Computed values

Si2N2O in Cmc21, vacancy of Si, net spin 0 μB at charge -2 and 1 μB at charge -3, in a metastable form at charge -3
functional: HSE06
remark: a lower electronic state was found; such energies were too low in their lab check
Franck-Condon photoionization energy for electron release from charge -3: 5.11 eV
vertical optical emission energy, defect to valence band, charge -3 before capture: 1.48 eV

monoclinic zirconia, Co_Zr, N↑ − N↓ equivalent to 5 μB at q = 0 and 4 μB at q = -1
functional: r2SCAN
remark: the spin is unsure; the host also self-traps holes; such energies were too low in their lab check
vertical optical ionization energy, hole to the valence band, initial charge state 0: 1.28 eV

β-Si3N4 in P63/m, Sb on N's site, on the N site with 3 Si neighbours at a mean 1.74 Å, net spin 1 μB at charge -1 and 0 μB at charge -2, in a metastable form at charge -2
functional: r2SCAN
remark: it has rearranged away from the named sites; one charge is never the lowest (negative U); such energies were too low in their lab check
Franck-Condon photoionization energy for electron release from charge -2: 2.58 eV
vertical optical emission energy, defect to valence band, charge -2 before capture: 2.41 eV

diamond-cubic Ge in Fd-3m, Ag on Ge's site, net spin 2 μB at charge -1 and 1 μB at charge -2
functional: r2SCAN
remark: the spin is unsure; such energies were too low in their lab check
Franck-Condon photoionization energy for electron release from charge -2: 0.05 eV
vertical optical emission energy, defect to valence band, charge -2 before capture: 0.39 eV